Calculated properties

Calculations on MnZnO2 [Pmc21] (-3% biaxial strain in the (001) plane) with SCAN (remark: doubtful) yield a density of states within about 0.2 eV of the Fermi level of 0.019 states/eV per atom.

With PBE, we obtain for tetragonal vanadium pentoxide [I4/mmm] (on the lattice of Ta2O5) a density of states within about 0.2 eV of the Fermi level of 0.376 states/eV per atom and a largest spin moment on one atom of 0.208 μB.

With WC, we obtain for trigonal ordered GaP0.5Sb0.5 [P3m1] (remark: doubtful) a density of states within about 0.2 eV of the Fermi level of 0.052 states/eV per atom.

Calculations on orthorhombic FeMn2Ni4Pt [Pmm2] with r2SCAN yield a density of states within about 0.2 eV of the Fermi level of 0.590 states/eV per atom, a spin polarisation near the Fermi level of -38.43 % and a largest spin moment on one atom of 3.641 μB.